Formula; System; Method; Remark; W 4f7/2 core-level binding energy relative to EF (calibrated against one experimental peak) [eV]; W 4f7/2 binding energy shift relative to the substrate peak [eV]
bare W(110); "surface W atom (bonded to 10 W, and to Cl of the adsorbate; level with the adsorbate-free surface's top heavy atom; one of 3 alike) beside adsorbed atomic Cl, coverage 0.88 per nm²"; PBEsol ΔSCF on r²SCAN+rVV10 geometries; its lab check passed, but had no case like this; 31.27; -0.12